Simulation summary

Formula; Symmetry; Method; Enthalpy of formation [eV/atom]; observed
TlCrF4; C2/c; r²SCAN+U; -2.73; -
CuAuI4; #15; PBE; -0.12; -
KO2; C2/c; r2SCAN; -0.89; KO2 (I4/mmm): formation enthalpy = -284.9 kJ/mol (298.15 K)
ZnNi3CoO4(PO4); #8; r2SCAN; -1.51; -
rhombohedral lanthanum aluminate; -; r2SCAN; -3.62; formation enthalpy = -1801.6 kJ/mol (perovskite, 298 K)
Li2LuBiI6; #11; r²SCAN+D4; -1.19; -
AgRhS2; #166; PBE; -0.37; -
Th2IrPt3Ge4; P4mm; r2SCAN; -0.96; -
TlTaS2; #194; rev-vdW-DF2; -0.95; -
Ca2IrSi2; #15; r2SCAN; -0.73; -
RbZnP3O9; #155; r2SCAN; -2.31; -
(PF3)(NH3); #8; r²SCAN+D4; -1.42; -